Simulation summary

Within PBEsol on r2SCAN+rVV10 geometries, a freestanding ZrO2 membrane with (100) faces and 6 cation layers, derived from the polar oIII polymorph (Pca2_1) (polar c axis, 1×2 surface cell (51 Å²), unpassivated, 2 Ga_Zr + 1 V_O per cell, Ga in the surface cation layer) (remark: the same calculation in r2SCAN+rVV10 missed its lab check; the doped film is only metastable; the doped film is only metastable with the dopants in the middle) is found to have a segregation energy of Ga from the film's middle, negative if favorable of -1.103 eV per Ga.